* cubic W in Im-3m, cubic, randomly distributed substitutional Cu on W sites, 12.0 per 100 lattice sites: r2SCAN on PBEsol geometries density of states at the Fermi level 0.48 states/(eV atom)
* antipolar orthorhombic (Pbca) HfO2 with Mg on 3.12% of the cation sites and compensating vacancies on 1.56% of the O sites, clamped to the polar phase's (001) plane at +2% biaxial strain, in its own lowest orientation, one quasi-random Hf31MgO63 cell: r2SCAN+rVV10 (remark: not checked against measurements) shortest edge of the pseudocubic cell 4.921 Å, middle edge of the pseudocubic cell 5.116 Å, longest edge of the pseudocubic cell 5.327 Å
* the reaction AlCl2* → AlCl* + Cl* on Al/Co-terminated CoAl(110) precovered with 5.5 P per nm², 0.91 nm² cell: RPBE//rev-vdW-DF2 (remark: the program warned about an electronic state; the saddle has no imaginary mode on a rigid slab; the surface itself rearranges) activation barrier from the adsorbed reactant 1.00 eV
* short-circuited RuO2(100)/Hf0.5Zr0.5O2(001)/RuO2(100) capacitor with a polar Pca2_1 film and O-terminated electrodes, 8 cation planes thick, ordered alloy, rutile RuO2 strained to fit the film, abrupt single-domain model, polarization counted from cubic fluorite, with 1/2 O removed and 1/2 N added for each outermost cation at its top interface: PBEsol on r2SCAN+rVV10 geometries (remark: not checked against measurements; an electrode reconstructed; an energy is sensitive to spin) energy difference between the polarities (polarized up minus down) 0.28 J/m²
* amorphous ternary oxide containing indium and zinc in a mole ratio of 2 to 1, O atom (bonded to 3 In and 1 Zn at 2.05 to 2.17 Å), defect-free, quenched sample 3: LAK on r2SCAN geometries (remark: such values missed their lab check; a learned potential made the glass) quadrupole coupling C_Q of ¹⁷O 1.58 MHz
* cubic magnesium oxide MgO in Fm-3m, cubic, (N_O–N_O) defect complex, charge +4, C2v symmetry, local vibrational mode: the only one, mainly a stretch of N-N: r2SCAN (remark: its lab check passed, but had no case like this) isotope shift of the harmonic wavenumber (¹⁵N in place of ¹⁴N at both of the defect's N) -71.3 cm-1
* amorphous ternary oxide containing indium and gallium in a mole ratio of 1 to 1, O atom (bonded to 1 In and 2 Ga at 1.85 to 2.12 Å), defect-free, quenched sample 5: r2SCAN with semicore states (remark: such values missed their lab check; a learned potential made the glass) quadrupole coupling C_Q of ¹⁷O 5.76 MHz
* gaseous SiMe3F, name: fluorotrimethylsilane: binary-encounter-Bethe (BEB) theory on G0W0 levels//ωB97X-D3(BJ) (remark: not checked against measurements) total electron-impact ionization cross section at 100 eV 13.0 Å², total electron-impact ionization cross section at 200 eV 10.5 Å², total electron-impact ionization cross section at 500 eV 6.21 Å², total electron-impact ionization cross section at 1000 eV 3.78 Å²
* amorphous Ga-Zn oxide (Ga:Zn = 5:1), O atom (bonded to 2 Ga and 1 Zn; 3.30 Å from the defect) at interstitial H (charge -1; as a hydroxyl; nearest metals Ga at 2.4 Å, Ga at 2.6 Å, Zn at 2.7 Å, Ga at 3.0 Å and Ga at 3.2 Å): LAK on r2SCAN geometries (remark: such values missed their lab check; a learned potential made the glass; metals trap two of the electrons; includes a lasting rearrangement of the glass) quadrupole coupling C_Q of ¹⁷O 5.04 MHz
* hydroxylated α-cristobalite SiO2(101) with 4.9 single silanols per nm², reaction O-Zr(NMe2)3* + OH → O-Zr(NMe2)2(NMeCH2)* + H2O (hydrogen abstraction by a radical; following O-H* + Zr(NMe2)4 → O-Zr(NMe2)3* + HNMe2; the grafted Zr is bonded to one O and one OH of the surface), 1.63 nm² cell: RPBE//r2SCAN+rVV10 (remark: not checked against measurements; the starting surface has a lower form) reaction energy (from the separated reactants to the separated products) -1.44 eV, reaction energy (from the separated reactants to the adsorbed products, before desorption) -1.49 eV, desorption energy of the gaseous product 0.05 eV
* cubic cobalt silicide CoSi in P213, cubic, B_i defect, under 1 bar each of B2H6 and H2, if no compound forms: r2SCAN (remark: not checked against measurements) log10 of the solubility in B atoms per host atom (100 °C) -34.4, log10 of the solubility in B atoms per host atom (400 °C) -17.0, log10 of the solubility in B atoms per host atom (800 °C) -8.8
* amorphous ternary oxide containing gallium and zinc in a mole ratio of 1 to 1, Ga atom (with a share of the trapped electrons; neighbours O at 1.83, 1.99 and 1.99 Å; nearest metal Zn at 2.52 Å; 3.05 Å from the defect) at interstitial H (charge -1; as a hydroxyl; nearest metals Zn at 2.3 Å, Zn at 2.5 Å, Zn at 2.6 Å, Zn at 2.6 Å and Ga at 2.8 Å): HSE06 on r2SCAN geometries (remark: such values missed their lab check; a learned potential made the glass; metals trap two of the electrons) quadrupole coupling C_Q of ⁷¹Ga -27.7 MHz, field-gradient asymmetry η 0.37
* surface formed when 16.9 F atoms per nm² are added to clean Si(100) with p(2×2) dimer buckling, recoil ejection of F from the surface, kick along the outward normal to the F atom, which has 1 F-Si bond to the surface and is outermost, 1.18 nm² cell at 0 K, one trajectory after a recoil of 4.419 eV, the departing fragment being the kicked atoms with any ligands that hung on them, less any that have broken away: r2SCAN molecular dynamics (remark: may be off, as the trajectory didn't conserve energy well) rise of the departing fragment (at 241.64 fs) 3.54 Å, rise of the departing fragment (at 287.51 fs) 4.02 Å
* hydroxylated (-111) face of monoclinic-phase ZrO2 bearing 4.5 bridging OH groups per square nanometer, C atom (bonded to 2 H and 2 C; one of 2 alike) of intact adsorbed BuNH2, coverage 0.75 per nm²: PBEsol ΔSCF on r2SCAN+rVV10 geometries (remark: its lab check passed, but had no case like this; a bond of the surface opens) core-level C 1s binding energy (from the vacuum level of the adsorbate-free surface, calibrated to one measured line) 289.70 eV
* cubic zinc telluride ZnTe in F-43m, cubic, Fe_Zn defect, net spin 4 μB at charge 0 and 3 μB at charge -1: r2SCAN mass-weighted displacement ΔQ between the charge states (0/-1) 1.83 amu^½ Å, largest displacement of an atom between the charge states (0/-1) 0.05 Å
* O-atom transfer IrCl(CO)3(g) + N2O(g) → IrOCl(CO)3(g) + N2(g): CCSD(T)//ωB97X-D3(BJ) (remark: the same calculation in ωB97M-V missed its lab check on transition metals' reaction enthalpies; a species has a lower, rearranged form) reaction enthalpy at 298 K -26.5 kJ/mol
* ZrO2 (Pca2₁) doped with Sn at 6.25% of the cation sublattice, (001) film at 0% biaxial strain, one quasi-random Zr30Sn2O64 cell, uniform polarization reversal through the tetragonal structure: r2SCAN (remark: the same calculation in r2SCAN+rVV10 missed its lab check; real films switch at far lower fields) intrinsic coercive field from the path's steepest slope (forward) 8.4 MV/cm, intrinsic coercive field from the path's steepest slope (backward) 11.3 MV/cm
* β-Si3N4(0001) with 6.0 OH and 6.0 NH per nm², after adsorbing 4.0 HF per nm², 1.50 nm² cell: r2SCAN+rVV10 (remark: a rebuilt layer, which a real surface needn't reach; the starting surface has a lower form) mean Bader charge before the modification (surface Si bonded to 1 F of the added atoms) 3.23 e, mean Bader charge after the modification (surface Si bonded to 1 F of the added atoms) 3.29 e, mean length of the intact back bonds to N before the modification (surface Si bonded to 1 F of the added atoms) 1.735 Å, mean length of the intact back bonds to N after the modification (surface Si bonded to 1 F of the added atoms) 1.718 Å
* aminated monoclinic HfO2(001) with surface densities of 3.8 bridging NH2/nm² and 3.8 bridging OH/nm², loss peak (mostly the scissor of NH2 bonded to two Hf) in the infrared difference spectrum (after less before, reacting groups only, field normal to the surface, 20 cm-1 line width) of the step N-H* + MoO2Cl2 → N-MoO2Cl* + HCl, 1.1 nm² cell: r2SCAN+rVV10 (remark: not checked against measurements; the product may have lower forms) infrared intensity lost (per cell, as that of one line of the same height) 33 km/mol
* OOH adsorbed on Ir(111) precovered with 7.8 CO per nm², 1.03 nm² cell: r2SCAN+rVV10//rev-vdW-DF2 (remark: the same calculation in rev-vdW-DF2 missed its lab check on clean surfaces; the layer rearranges into a higher form than its reference, and a lower one may exist; an adsorbed state may be short-lived) formation energy (against H2O(g) and H2(g)) 3.60 eV, change in adsorption energy from the clean surface (positive if weaker) 0.25 eV
* H* on Ru(10-15) precovered with 2.4 PhEt/nm², 1.69 nm² cell, PhEt: ethylbenzene: RPBE//rev-vdW-DF2 (remark: the same calculation in rev-vdW-DF2 missed its lab check on clean surfaces; the clean surface's cell may differ in width) change in adsorption energy from the clean surface (positive if weaker) -0.16 eV
* Ge-doped MgZnO2 (Pmc2₁) with 3.12% of the Zn sites replaced by Ge (6.6×10²⁰ cm⁻³), ordered alloy, periodic array of neutral dopants, at the undoped r2SCAN lattice, site symmetry m, no spin-orbit coupling: TASK on r2SCAN geometries (remark: not checked against measurements; another form is close in energy, and other methods may prefer it; other states lie between the host-like edges) computed gap between the doped cell's filled and empty bands (at the sampled k-points) 2.164 eV
* pristine anatase TiO2(101), surface O atom (bonded to 2 Ti, and to Ti of the adsorbate; 0.1 Å above the adsorbate-free surface's top heavy atom) beside the adsorbed product of the step Ti(OiPr)4 → Ti(OiPr)3* + OiPr*, coverage 0.86 per nm²: r2SCAN on r2SCAN+rVV10 geometries (remark: the product may have lower forms) Bader charge of O (ground state) -1.18 e, Bader charge of O (with the core hole, counting its charge) -0.76 e
* reaction Ti(N(CH3)2)4* → Ti(N(CH3)2)3* + N(CH3)2* on Si-terminated C54-TiSi2(111) precovered with 7.7 CH3 per nm², 1.82 nm² cell: RPBE//rev-vdW-DF2 (remark: the barrier may be too high, as the path starts above the reactants' lowest state; the surface itself rearranges; the layer rearranges into a higher form than its reference, and a lower one may exist) energy of the transition state relative to the gas-phase reactant 4.13 eV
* amorphous ternary oxide containing indium and gallium in a mole ratio of 1 to 5, In atom (neighbours O at 2.07, 2.15, 2.17 and 2.28 Å; H at 1.80 Å; nearest metal Ga at 2.95 Å; 1.8 Å from the defect) at an O vacancy holding one H (charge 0; as H on metal; the missing O was bonded to 1 In and 2 Ga; nearest metals Ga at 1.7 Å, In at 1.9 Å, Ga at 2.3 Å, Ga at 3.3 Å and In at 3.4 Å): r2SCAN (remark: a learned potential made the glass; this form is never the stable one in HSE06) net s spin on the atom (in its PAW sphere) -0.012 electrons, net p spin on the atom (in its PAW sphere) 0.024 electrons, net d spin on the atom (in its PAW sphere) 0.019 electrons
* wurtzite-phase ZnO(0001) ALD starting surface with 5.6 bridging hydroxyls (OH) per nm², reaction O-In(NMe2)2* + H2O → O-In(NMe2)(OH)* + HNMe2 (co-reactant's ligand exchange; following O-H* + In(NMe2)3 → O-In(NMe2)2* + HNMe2; the grafted In is bonded to one O and one OH of the surface), 1.08 nm² cell: transition-state theory on r2SCAN+rVV10 (remark: this method missed its lab check on barriers; a barrierless path may exist; the polar slab has an unscreened field; the products lie above the transition state; the reference surface relaxed to a lower form) log10 of the rate constant of crossing the barrier in s⁻¹ (from an intermediate, 100 °C) 11.5, log10 of the rate constant of crossing the barrier in s⁻¹ (from an intermediate, 200 °C) 11.9, log10 of the rate constant of crossing the barrier in s⁻¹ (from an intermediate, 300 °C) 12.1
* arsenic atom replacing tin in a free-standing 1T-SnSe2 monolayer: r2SCAN+rVV10 most stable charge with Fermi level in mid gap 0.00 e
* oxidative addition CoH(PF3)3(g) + SiH4(g) → CoH2(SiH3)(PF3)3(g): ωB97X-D3(BJ) Hirshfeld charge on the Co in the product -0.26 e
* α-Al2O3 in R-3c, rhombohedral, (Mg_Al–C_Al) defect complex, charge -1, spin 1/2, about C1 symmetry, nucleus: Al with 6 O at 1.83 to 2.08 Å, 3.14 Å from the atom with the most spin: HSE06 (remark: the isotropic part lacks core polarization) principal ²⁷Al hyperfine value (smallest in size) 12.9 MHz, principal ²⁷Al hyperfine value (middle in size) 13.1 MHz, principal ²⁷Al hyperfine value (largest in size) 17.3 MHz
* Ga DB backed by three As atoms near the In0.5Ga0.5As(110)/Al2O3 interface, 1.2 Å into the In0.5Ga0.5As from interface 1, the upper (110) face of In0.5Ga0.5As against Al2O3, total charge -1, reaction: Ga-H + H in a bond of the channel → bare Ga + H2: r2SCAN (remark: one path at one site in one model; the bonds that change differ from those named; only H's modes are counted; not checked against measurements) zero-point correction to the forward barrier (with hydrogen) -0.075 eV, zero-point correction to the forward barrier (with deuterium) -0.053 eV, zero-point correction to the reverse barrier (with hydrogen) -0.113 eV, zero-point correction to the reverse barrier (with deuterium) -0.080 eV, zero-point correction to the reaction energy (with hydrogen) 0.037 eV, zero-point correction to the reaction energy (with deuterium) 0.026 eV
* single interstitial Sn atom in a-TiN, relaxed from the largest voids, mean over sites: RPBE on r2SCAN geometries (remark: the same calculation in r2SCAN missed its lab check; a learned potential made the glass; the glass settled further at some sites; an estimate, as the glass settled further at some sites; single hops understate the barrier to diffusion) solution energy at the easiest hop's saddle (against bulk Sn) 4.43 eV
* perovskite-type KNbO3, (110) film at -2% biaxial strain, space group Amm2, pseudocubic axes a ≤ b: r2SCAN+rVV10 (remark: not checked against measurements) mean polar displacement of Nb along a 0.127 Å, mean polar displacement of Nb along b 0.127 Å, mean polar displacement of Nb along c 0.000 Å